DFT results

Crystal & Symmetry & System & Method & Remark & Result \\
\hline
MgPb3SnS5 & R3m & (11-20) surface, 8.1 Å film & HSEsol & doubtful: the cells may differ in a second way, such as a distortion that only some of them made, so their differences needn't come from the stated change & calculated band gap 2.0 eV \\
Rb2CoSe2 & Ibam & neutral Co self-interstitial, 30-atom host supercell, chemical potentials taken from the elemental phases & SOGGA11 & not the ground state; doubtful: it includes the strain energy of another functional's geometry & formation energy 1.9 eV \\